Ru3Ir (P63/mmc), (10-10) surface, 9.3 Å film; r²SCAN; computed band-gap energy: 0.0 eV
ZrTi2V6Mn3 (Immm); GGA-PBEsol; computed band-gap energy: 0.0 eV
monoclinic Y₆C₂PS₃ (C2/m, #12), (010) slab, 11.3 Å film; HSE; computed band-gap energy: 0.0 eV
In2Ga2N3As (P3m1), (11-20) surface, 8.9 Å film; HSE; computed band-gap energy: 0.5 eV
Sc2SbBi (Pbcm), (010) surface, 7.2 Å film; GGA-PBEsol; computed band-gap energy: 0.0 eV
TmPt3 (Pm-3m); r²SCAN; computed band-gap energy: 0.0 eV
ScHfCuGa (F-43m), (110) surface, 4.6 Å film; GGA-PBEsol; computed band-gap energy: 0.0 eV
Nb4GaSb2 (I4/mcm), (101) surface, 11.2 Å film; HISS; computed band-gap energy: 0.0 eV
orthorhombic Ta₃WMo₂ (Cmmm, #65); HSEsol+SOC; computed band-gap energy: 0.0 eV
ceria (CeO2) (Fm-3m), (111) surface, 9.3 Å film; GGA-PBEsol; computed band-gap energy: 1.9 eV; vs measured: bulk CeO2 (Fm-3m): band gap = 3.2 eV (bulk)
silicon-I, (311) slab, 6.6 Å film, hydrogen-capped; HSE; computed band-gap energy: 2.5 eV; vs measured: bulk Si (diamond structure, Fd-3m): band gap = 1.12 eV
rhombohedral MgSc₂O (R3m, #160), (112̄0) slab, 9.6 Å film; optB86b-vdW; computed band-gap energy: 0.0 eV
CaO₃, (010) film, about 9 Å thick, with S for the outermost O; HSE12s; computed band-gap energy: 4.1 eV
CoSb2-type iridium pernitride; TASK; computed band-gap energy: 0.4 eV
tetragonal CsIF (I4/mmm, #139), (110) slab, 9.3 Å film; HSE; computed band-gap energy: 3.3 eV
tetragonal NbRu₅Al₄ (P4/mmm, #123); HSE; computed band-gap energy: 0.0 eV